DFT results

When ThGeSe (No. 139) is calculated with PET-MAD-S 1.6 (machine-learned potential), the lowest zone-center optical phonon frequency (negative if imaginary) is 67.85 cm^-1.

When a two-dimensional structure of InBiPBr is calculated with DFT (PBE), the lowest zone-center optical phonon frequency (negative if imaginary) is 51.07 cm^-1.

We ran PET-MAD-S 1.6 (machine-learned potential) on the indium gallium aluminum phosphide In₂Ga₃AlP₆ (No. 8) and found that its lowest zone-center optical phonon frequency (negative if imaginary) is 58.34 cm^-1.

We ran PET-OMat-S (machine-learned potential) on RuNi2Pb (Fm-3m) and found that its lowest zone-center optical phonon frequency (negative if imaginary) is 116.6 cm^-1.

We ran SevenNet-l3i5 (machine-learned potential) on NaHNb₂O₆ (No. 146) and found that its lowest zone-center optical phonon frequency (negative if imaginary) is -1600 cm^-1.

When Al2S3 (R-3c) is calculated with PET-MAD-S 1.6 (machine-learned potential), the lowest zone-center optical phonon frequency (negative if imaginary) is 170.6 cm^-1.

When a two-dimensional structure of vanadium(IV) sulfide (VS₂) (constrained to the SnS₂ lattice) is calculated with MACE-MPA-0 (machine-learned potential), the lowest zone-center optical phonon frequency (negative if imaginary) is -94.44 cm^-1.

We ran PBE+D3(BJ) on InSbSe₂Te (No. 160) and found that its lowest zone-center optical phonon frequency (negative if imaginary) is 47.78 cm^-1.

We ran GFN1-xTB (tight binding) on boron nitride (BN) (No. 187) and found that its lowest zone-center optical phonon frequency (negative if imaginary) is 10.61 cm^-1.

We ran PBE+D3(BJ) on ordered Zr₀.₅Ti₀.₅NBr (No. 25) and found that its lowest zone-center optical phonon frequency (negative if imaginary) is 51.89 cm^-1.

When the tungsten molybdenum chromium nitride W₂MoCrN₄ (No. 8) is calculated with PET-OMat-S (machine-learned potential), the lowest zone-center optical phonon frequency (negative if imaginary) is 93.66 cm^-1.

We ran DFT (r2SCAN) on NiSc intermetallic (No. 221) (+3% biaxial (001) strain at constant perpendicular cell length) and found that its lowest zone-center optical phonon frequency (negative if imaginary) is 176.1 cm^-1.

When ordered Hg₀.₈Cd₀.₂Se₀.₂Te₀.₈ (No. 160) is calculated with PET-OMAD-S (machine-learned potential), the lowest zone-center optical phonon frequency (negative if imaginary) is 14.10 cm^-1.

We ran optB88-vdW on the yttrium bismuth antimonide Y₄Bi₃Sb (No. 221) and found that its lowest zone-center optical phonon frequency (negative if imaginary) is 51.17 cm^-1.

When MnCoFe6 (Pmm2) is calculated with MEAM (force field), the lowest zone-center optical phonon frequency (negative if imaginary) is 117.5 cm^-1.

When ordered W₀.₅Mo₀.₅S₂ (No. 187) ([112̄0] axis strained uniaxially by +2%) is calculated with PBE+D3(BJ), the lowest zone-center optical phonon frequency (negative if imaginary) is 32.18 cm^-1.